DFT results

Calculations on CCCC(ads) → CCC(ads) + C(ads) on Si-terminated NbSi2(10-12) with harmonic transition-state theory on RPBE//rev-vdW-DF2 (remark: the surface itself rearranges) yield a log10 of the rate constant of the forward reaction in s⁻¹ at 200 °C of -2.7, a log10 of the rate constant of the forward reaction in s⁻¹ at 300 °C of 0.2 and a log10 of the rate constant of the forward reaction in s⁻¹ at 400 °C of 2.2.